Simulation summary

orthorhombic lanthanum indium oxide by PBE -> energy of formation -2.48 eV/atom
matlockite-type SrClF in P4/nmm by MS2 -> energy of formation -3.34 eV/atom
Tl2CeP2S7 in P21/c by revPBE (remark: it relaxed far from the starting structure) -> energy of formation -0.74 eV/atom
CaSiN2 (calcium silicon nitride) in Pbca by BLYP -> energy of formation -1.19 eV/atom